DFT results

Ga2Ni4ZrY (P-6m2) was studied in r²SCAN, where its partial DOS of Y 4d states at EF per eV and Y atom equals 0.69, its partial DOS of Zr 4d states at EF per eV and Zr atom equals 0.86, its partial DOS of Ni 3d states at EF per eV and Ni atom equals 0.41, its partial DOS of Ga 4s states at EF per eV and Ga atom equals 0.026 and its partial DOS of Ga 4p states at EF per eV and Ga atom equals 0.70.